Simulation summary

amorphous In-Ga oxide (In:Ga = 1:2), O atom (neighbours Ga at 1.85 Å (which has 4 O), Ga at 1.87 Å (4 O), In at 2.21 Å (5 O); 3.74 Å from the defect) at an O vacancy holding one H (charge +1; as H on metal; the missing O was bonded to 1 In and 2 Ga; nearest metals Ga at 1.8 Å, Ga at 1.9 Å, In at 2.1 Å, Ga at 3.0 Å and Ga at 3.3 Å) / LAK on r2SCAN geometries (remark: such values missed their lab check; a learned potential made the glass) / C_Q(¹⁷O): 4.55 MHz / electric-field-gradient (EFG) asymmetry η: 0.53
Ge(111), with one H on each top Ge atom, etch step (*Ge)SiF3 → *GeF + SiF2(g) (SiF2 leaving), 1.25 nm² cell / r2SCAN+rVV10 (remark: its k-points omit Γ, so the gap may be too wide) / highest occupied orbital energy of the initial slab on the absolute vacuum scale: -5.08 eV / vacuum-aligned LUMO level of the starting slab: -3.59 eV / highest occupied eigenvalue of the reacted slab, referenced to the vacuum level, with no gas-phase products present: -4.99 eV / E_LUMO − E_vac of the slab (after the step, any gaseous product desorbed): -3.50 eV
adsorbate-free Si0.5Ge0.5(100) with p(2×2) dimer buckling, one impact of a neutral 15 eV Ar atom, polar angle 0°, aim offset 0.1 Å from the middle of the largest open gap between the top atoms, incoming line 0.51 Å from Ge (2.9 Å below top) and 1.52 Å from Ge (4.3 Å below top), 0 K substrate, depths below the host's highest atom, negative above it / r2SCAN molecular dynamics (remark: one trajectory, not a mean) / depth of the incident particle at 1.3 fs: -2.14 Å / depth of the incident particle at 8.9 fs: -1.49 Å / depth of the incident particle at 16.6 fs: -0.84 Å / depth of the incident particle at 24.4 fs: -0.19 Å / depth of the incident particle at 32.7 fs: 0.45 Å / depth of the incident particle at 45.8 fs: 1.19 Å
single adatom of Ir on a one-layer-thick WSe2 sheet / transition-state theory on r2SCAN+rVV10 (remark: this method missed its lab check on barriers) / Γ_hop per path in the easiest direction at 25 °C: 5.1e-06 s⁻¹ / Γ_hop per path in the easiest direction at 100 °C: 0.026 s⁻¹ / Γ_hop per path in the easiest direction at 250 °C: 440 s⁻¹ / Γ_hop per path in the easiest direction at 400 °C: 97000 s⁻¹